Calculated properties

- AgInSeS (space group I212121): the Bethe-Salpeter equation for an X-ray absorption spectrum (on r2SCAN's bands) S K-edge XANES first-peak cross section (BSE) 0.20 Mb
- SrCuSF (space group No. 129): the Bethe-Salpeter equation for an X-ray absorption spectrum (on r2SCAN's bands) S K-edge XANES first-peak cross section (BSE) 0.20 Mb
- AgZn$_2$InS$_4$ (space group No. 121): the Bethe-Salpeter equation for an X-ray absorption spectrum (on r2SCAN's bands) S K-edge XANES first-peak cross section (BSE) 0.23 Mb
- YSI (space group No. 59): the Bethe-Salpeter equation for an X-ray absorption spectrum (on r2SCAN's bands) S K-edge XANES first-peak cross section (BSE) 0.19 Mb